{"formula": "C16H18N2O", "sg": "P-1", "xc": "r²SCAN+rVV10", "mean Bader charge on carbon atoms [e]": 0.16, "mean Bader charge on hydrogen atoms [e]": 0.07, "mean Bader charge on oxygen atoms [e]": -1.17, "mean Bader charge on nitrogen atoms [e]": -1.32}
{"formula": "Pb5MnS6", "sg": "C2/m, monoclinic", "xc": "r²SCAN+rVV10", "mean Bader charge on lead atoms [e]": 1.04, "mean Bader charge on manganese atoms [e]": 1.28, "mean Bader charge on sulfur atoms [e]": -1.08}
{"formula": "K2CrPN4", "sg": "I-4, tetragonal", "xc": "r²SCAN", "mean Bader charge on potassium atoms [e]": 0.82, "mean Bader charge on chromium atoms [e]": 1.82, "mean Bader charge on phosphorus atoms [e]": 3.58, "mean Bader charge on nitrogen atoms [e]": -1.76}
{"formula": "HfPd2Cu", "sg": "Pmmn, orthorhombic", "xc": "r²SCAN", "mean Bader charge on hafnium atoms [e]": 1.79, "mean Bader charge on palladium atoms [e]": -0.80, "mean Bader charge on copper atoms [e]": -0.19}